According to PBE0-D3(BJ)/SMD//B3LYP-D4 with no outer waters and a literature proton hydration energy, aqueous [GeF2(OH)2(H2O)2] + 2 e⁻ ⇌ [GeOF2]²⁻ + 3 H2O (remark: the same calculation in ωB97M-V/SMD missed its lab check; the method's mean absolute error on like measurements is 0.38 V) has an E⁰ vs. standard hydrogen electrode of -0.85 V.

At the PBEsol level, Sb solute substituting for Ir at the edge dislocation with Burgers vector 1/2⟨110⟩ in cubic iridium (Ir) (Fm-3m, no. 225) (slip vector 1/2⟨110⟩ on (111), line sense along ⟨112⟩, one defect per 9.4 Å of dislocation length) shows a Sb nearest-neighbour distance in bulk of 2.74 Å and a net charge on the antimony atom from Löwdin population analysis, in the bulk of 0.17 e.

According to r2SCAN with semicore states, an O atom (bonded to 3 In and 1 Zn at 2.02 to 2.23 Å) in amorphous indium gallium zinc oxide with an atomic ratio of In:Ga:Zn = 2:1:3 (non-defective cell, melt-quench realization 7) (remark: such values missed their lab check; a learned potential made the glass) has a ¹⁷O quadrupolar coupling constant C_Q of 2.12 MHz.

According to DD-PBE0 on HSE06 geometries, Ag_Si in 4H-silicon carbide (4H polytype, charge 0, spin 3/2, on the hexagonal site of Si, about C3v symmetry, nucleus: Si with 4 C at 1.84 to 1.89 Å, 3.11 Å from the atom with the most spin, mean of 6 alike) has a spin density integrated over the atom's Voronoi cell of 0.014 electrons.

According to PBEsol on rescaled r2SCAN geometries, a freestanding 1.17-nm-thick (10-10)-oriented thin film of hexagonal ruthenium (Ru) (P6_3/mmc, no. 194) (10-layer slab, Ru-terminated on both sides with an as-cut outer interlayer spacing of 0.78 Å, ordered Cl adlayer on the top surface at 8.7 atoms/nm²) (remark: not checked against measurements; the adsorbed atoms are so close that they probably repel and overlap) has an adsorption energy per Cl atom relative to ½ Cl2 (negative = bound, no ZPE) of -1.75 eV.

At the r2SCAN level, Bi_Zn in zinc telluride (ZnTe) (ground-state structure at each charge state q) (remark: not checked against measurements) shows a relaxation volume in charge state 0 of 28.3 Å³, a slope of the defect formation energy versus biaxial strain in the (001) plane (tensile positive) for charge state 0 of -81 meV/%, a minimum ∂E_form/∂ε over orientations, uniaxial tension along [110] with lateral relaxation, charge state 0 of -50 meV/% and a dE_f/dε for uniaxial stress ∥ [110] (ε > 0 in tension, q = 0, max. over orientations) of -30 meV/%.

At the RPBE//rev-vdW-DF2 level, the reaction ScCp2Cl* → ScCp2* + Cl* on Al/Sc-terminated Al3Sc(111) precovered with 10.3 Sc per nm² (simulation cell of 2.03 nm² in the surface plane) (remark: the program warned about an electronic state; an adsorbed state may be short-lived; it may split as it lands) shows an ETS − EIS, with the adsorbed reactant as initial state of 0.12 eV.

According to r2SCAN, the recoil ejection of OSiF2(OH) from the surface of α-cristobalite SiO2(101) with 4.9 F per nm², after adding 3.7 HF per nm² (T = 0 K, supercell area 1.63 nm², outward normal recoil of the whole OSiF2(OH) species, with its O atom 2.60 Å deeper than the topmost atom and 1 O–Si bond to the surface) has a d(O–Si) for the bond to the surface before the kick of 1.63 Å, a group-internal mean O–Si bond length, pre-kick of 1.62 Å, a r(O–H) within the group, before the kick of 0.99 Å, a group-internal mean F–Si bond length, pre-kick of 1.58 Å, a total Bader charge of the group before recoil of -0.81 e and a net Bader charge of the kicked oxygen atom prior to recoil of -1.61 e.